Calculated properties

Pt3Au in Cmmm
functional: r²SCAN
lattice parameter a: 5.626 Å
unit-cell edge length b: 8.023 Å
unit cell dimension c: 2.804 Å

Cd₂Zn₃S₅ in C2, (100) face, 17.6 Å thick
functional: r²SCAN
ionization potential (IP): 5.87 eV

A15 V₃Sb, tin-on-antimony substitution, substituted fraction x = 1/8
functional: r²SCAN
mean density of states in a window of roughly ±0.4 eV centred on E_F: 0.803 states/eV per atom

ZrCuGe in P4/nmm, (001) face, 6.7 Å thick
functional: BEEF-vdW
electron work function: 3.71 eV

Se3S5 in P1
functional: DFT-LDA
average electron effective mass: 0.55 m₀

YNbN₂O in Pmc2₁, (010) face, 6.2 Å thick
functional: HISS
electron affinity χ: 3.40 eV

Ba₂Nb₅O₉ in P4/mmm, gadolinium-on-barium substitution, substituted fraction x = 1/4
functional: GGA-PBEsol
mean density of states in a window of roughly ±0.4 eV centred on E_F: 0.464 states/eV per atom
spin polarization near the Fermi level: -47.59 %
total spin magnetic moment of the cell: 6.704 μ_B
maximum site-projected spin moment: 6.662 μ_B

yttrium(III) selenide in R3̄c, (101̄1) face, 5.9 Å thick
functional: MACE-MPA-0 (machine-learned potential)
specific surface energy: 0.53 J/m²

SrMoNiP2 in I-4m2, (100) surface, 5.8 Å film
functional: r²SCAN
calculated band gap: 0.00 eV

Zr₄PdAu in P4/mmm, (110) face, 7.0 Å thick
functional: r²SCAN+D3(BJ)-ATM
mean density of states in a window of roughly ±0.2 eV centred on E_F: 1.449 states/eV per atom

ytterbium orthovanadate in I4₁/amd, (110) face, 9.9 Å thick
functional: r²SCAN
remark: 4f moments left out
magnetization M: 0.00 Bohr magnetons per atom

In₄Ga₃AlAs₈ in Pm, neutral antisite indium on the gallium sublattice (site 1 of 3), 32-atom simulation cell, with respect to the elemental phases
functional: DFT-LDA
remark: doubtful: it includes the strain energy of another functional's geometry
energy of formation: 0.18 eV

Mo5Ir4Rh in P4/mmm, W substituting for Mo (site 2 of 3), 10% W
functional: r²SCAN
lattice parameter a: 2.750 Å
unit cell dimension c: 19.47 Å
average bond length at the dopant site (12 nearest neighbors): 2.752 Å
atomic volume change ΔΩ/Ω_0: 0.093 %

TiNbMo₁₄ in Cmmm
functional: r²SCAN
lattice parameter a: 6.314 Å
unit-cell edge length b: 8.925 Å
unit cell dimension c: 8.947 Å

Al₇SiP₆As₂ in Imm2, far configuration
functional: r²SCAN
lattice parameter a: 7.853 Å
unit-cell edge length b: 7.844 Å
unit cell dimension c: 21.57 Å
minimum Si–Si separation: 6.567 Å

MgZn₅STe₂Se₃ in Pm
functional: GGA-PBEsol
reciprocal of the direction-averaged inverse hole effective mass: 0.239 m₀
mixing enthalpy with respect to Pm MgZn₅SSe₅ and Pm MgZn₅STe₅: 1.997 meV per atom

V₂Mo₃Cr₄ in P3̄m1
functional: DFT-LDA
mean density of states in a window of roughly ±0.2 eV centred on E_F: 0.537 states/eV per atom

Sr₄CaZn in P4/mmm
functional: GGA-PBEsol
bulk modulus B: 16 GPa

W6Mo3Cr3C7N5 in P1
functional: PBEsol+DMFT
maximum long-time d-shell magnetic moment in the paramagnetic phase: 0.189 μ_B
largest instantaneous d-shell magnetic moment: 1.901 μ_B
ratio of the quasiparticle effective mass to the band mass: 1.110

Ca₂Y₃S₆ in C2/m, neutral antisite calcium on the yttrium sublattice (site 1 of 2), 33-atom supercell
functional: r²SCAN
average outward relaxation of the first-neighbor shell around the defect: 0.048 Å
max. displacement of host atoms: 0.060 Å

TaPt₂S₂Se₄ in P3m1, neutral antisite sulfur on the selenium sublattice (site 2 of 4), 36-atom simulation cell, with respect to the elemental phases
functional: DFT-LDA
remark: doubtful: it includes the strain energy of another functional's geometry
energy of formation: -0.43 eV

Au₅Ag in P4/mmm, platinum-on-silver substitution, substituted fraction x = 1/4
functional: AM05
remark: doubtful: it includes the strain energy of another functional's geometry
ΔE_sub: 0.18 eV

Ba4SnF10 in I4/m
functional: GGA-PBEsol
G_H: 24.72 GPa
E_VRH: 65.94 GPa
C11: 100.8 GPa
C12: 49.88 GPa
C13: 48.45 GPa

Ge7S2SeTe4 in Cm, neutral S vacancy (site 1 of 2), 42-atom cell, from the pure elements
functional: AM05
remark: doubtful: it includes the strain energy of another functional's geometry
energy of formation: 1.85 eV

Sc₇Rh₂Se₂ in Imm2, (010) face, 21.0 Å thick
functional: HISS
remark: doubtful: it includes the strain energy of another functional's geometry
specific surface energy: 1.88 J/m²

TiMoAl₂ in Imm2, (010) face, 10.5 Å thick
functional: GGA-PBEsol
mean density of states in a window of roughly ±0.2 eV centred on E_F: 0.688 states/eV per atom

In6AlP4As3 in Cm, neutral In vacancy (site 5 of 6), 42-atom cell, from the pure elements
functional: MS0
remark: doubtful: it includes the strain energy of another functional's geometry
energy of formation: 3.46 eV

scandium tantalate in Pmn2₁
functional: GGA-PBEsol
calculated band gap: 4.09 eV

Hg3ZrSe2Br6 in P21/c, (001) surface, 20.3 Å film
functional: HSE
ionization potential (IP): 6.64 eV

tin selenide, film, in (110) orientation,, thickness t ≈ 8 Å
functional: GGA-PBEsol
lattice parameter a: 4.202 Å
unit-cell edge length b: 5.943 Å
⟨d_NN⟩: 2.772 Å
distance between the outermost atomic planes: 6.244 Å

double perovskite Ca₂CoTeO₆, indium-on-calcium substitution, substituted fraction x = 1/8
functional: HISS
remark: doubtful: the moment doesn't fit the electron count, so bands are partly filled on this k-mesh
calculated largest energy gap near the Fermi level: 3.878 eV
calculated HOMO-LUMO gap: 0.000 eV
total spin magnetic moment of the cell: 11.25 μ_B
maximum site-projected spin moment: 2.707 μ_B

MgCd₄S₅ in Cm, phosphorus-on-sulfur substitution (site 2 of 5), substituted fraction x = 1/15
functional: LAK
remark: doubtful
total spin magnetic moment of the cell: 1 μ_B